First-principles data

Within PBEsol, a neutral Te-on-S antisite (site 2 of 3) in a sheet of HfZrS3Te (36-atom cell) (remark: doubtful) is found to have a work function Φ of 5.02 eV.

The (110) surface plane of CsCl-type SiRu (Pm3̄m, #221) (4.1 Å slab) was studied in RPBE, where its work function Φ equals 4.66 eV.

Within PBE, the (110) surface plane of Ti₂SiGe (P2/m, #10) (4.5 Å slab) is found to have a work function Φ of 4.52 eV.

Within PBEsol, the (10-10) surface of MnFe2 (P-3m1) (10.2 Å film) is found to have a work function Φ of 4.17 eV.

Within LDA, the (100) surface plane of MoWN₂ (Imm2, #44) (5.7 Å slab) is found to have a work function Φ of 4.46 eV.

The (010) surface plane of Fe₂Sr₃O₅ (Immm, #71) (7.6 Å slab) was studied in r2SCAN, where its work function Φ equals 1.73 eV.

The (11-20) surface of NbCrAlC (P-6m2) (4.5 Å film) was studied in r2SCAN, where its work function Φ equals 3.73 eV.

Within r2SCAN, the (112̄0) surface plane of Mo₂MnMgN₄ (P3̄m1, #164) (4.3 Å slab) (remark: doubtful) is found to have a work function Φ of 4.00 eV.

An isolated sheet of ScAsSe₂Te (R3m, #160) (2-layer) was studied in optB88-vdW (remark: doubtful), where its work function Φ equals 6.64 eV.

The (101) surface plane of NiCoSi₄ (P4/mmm, #123) (12.3 Å slab) was studied in PBE+rVV10L, where its work function Φ equals 4.96 eV.

Experiment gives Pd (Fm-3m) a work function of 5.12 eV (given as minus the chemical potential of the bulk metal). Within PBE, the (10-10) surface of hcp Pd (P63/mmc) (19.2 Å film) is found to have a work function Φ of 5.18 eV.

An isolated sheet of PtHfS₂Te₂ (Pm, #6) (number of layers: 1) was studied in RPBE (remark: doubtful), where its work function Φ equals 4.40 eV.

The (101̄0) surface plane of MnCdTe₂ (P3̄m1, #164) (7.3 Å slab) was studied in PBE (remark: not the ground state), where its work function Φ equals 4.79 eV.

Neutral V_Se in a sheet of GeSSe (biaxial strain ε∥ = -1%, cell size 36 atoms) was studied in r2SCAN (remark: doubtful), where its work function Φ equals 5.21 eV.

Within LDA, the (110) surface of B2 MgY (Pm-3m) (10.8 Å film) is found to have a work function Φ of 3.92 eV.

The (110) surface plane of NiMo (P4/mmm, #123) (7.4 Å slab) was studied in rSCAN, where its work function Φ equals 4.42 eV.

In the lab, the (100) surface of Sn (I41/amd) shows a work function of 4.4 eV ((100) face). Within LDA, the (100) surface plane of β-elemental tin (I4₁/amd, #141) (14.8 Å slab) is found to have a work function Φ of 4.45 eV.

The (001) surface plane of zirconium dodecaboride (Fm3̄m, #225) (11.1 Å slab) was studied in LDA, where its work function Φ equals 5.48 eV.

The (100) surface plane of Ga₄In (P4/nbm, #125) (5.7 Å slab) was studied in PBEsol, where its work function Φ equals 4.31 eV.

The (112̄0) surface plane of AlB2-type molybdenum diboride (7.5 Å slab) was studied in r²SCAN+SOC, where its work function Φ equals 5.25 eV.

Within PBEsol, the (010) surface plane of Ni₂GeSi (Pmc2₁, #26) (5.6 Å slab) is found to have a work function Φ of 4.45 eV.

The (111) surface of L12 Ni3Fe (Pm-3m) (4.0 Å film) was studied in PBEsol, where its work function Φ equals 5.12 eV.

Experiment gives TiN (Fm-3m) a work function of 4.6 eV. Within PBE, the (110) surface plane of titanium(III) nitride (7.4 Å slab) is found to have a work function Φ of 3.05 eV.

The (101) surface of C16 Zr2Ni (I4/mcm) (4.0 Å film) was studied in LDA, where its work function Φ equals 3.80 eV.

Within r2SCAN, the (100) surface of WIrO4 (Cmmm) (9.8 Å film) is found to have a work function Φ of 5.63 eV.

A (001) film of Hg (about 8 Å thick, with Zn for the outermost Hg) was studied in WC, where its work function Φ equals 4.24 eV.

The (010) surface plane of Zr₅HfN₆ (C2/m, #12) (4.8 Å slab) was studied in PBE, where its work function Φ equals 3.06 eV.

The (110) surface of FeCoB (Fmmm) (7.1 Å film) was studied in PBEsol, where its work function Φ equals 4.56 eV.

The (110) surface plane of TiHf₂C₃ (I4/mmm, #139) (4.5 Å slab) was studied in r2SCAN, where its work function Φ equals 3.22 eV.

An isolated sheet of PtSnV₂S₄Se₄ was studied in PW91, where its work function Φ equals 5.68 eV.

The (010) surface plane of Ta₃CN₂ (Amm2, #38) (13.7 Å slab) was studied in PBEsol, where its work function Φ equals 4.46 eV.

Within RPBE, the (110) surface plane of rocksalt scandium(III) nitride (11.1 Å slab) is found to have a work function Φ of 2.55 eV.